Computed values

## electron-induced loss of a singly charged hydrogen cation from gas-phase AsH$_2$(NiPr$_2$) leaving neutral AsH(NiPr$_2$) and 2 free electrons
ωB97M-V//ωB97X-D3(BJ) results
remark: not checked against measurements
0 K thermochemical threshold energy: 16.20 eV